First-principles data

HSE06 run on V_O near the a-HfO2/a-Al2O3 interface, 1.9 Å from interface 1 in a-HfO2, coordinated by 3 Hf (remark: one site in one model) finished: total spin magnetic moment (q = +1) = 1 Bohr magnetons, nearest Hf–Hf spacing across the vacancy for q = +1 = 3.28 angstrom, peak single-atom spin from Hirshfeld population analysis, on Hf, in the +1 charge state = 0.30 Bohr magnetons